Calculated properties

[DFT-PBEsol] hcp Ru (213̄1) twin grain boundary with Mn solute atoms, substitutional at Ru site, 1.07 solute atoms/nm²: moment on the Mn solute atom = 2.11 μB
[DFT-PBEsol] Mn-doped Σ3 (112)[11̄0] symmetric tilt grain boundary of fcc Ir, substitutional at Ir site, 5.52 solute atoms/nm²: moment on the Mn solute atom = 2.65 μB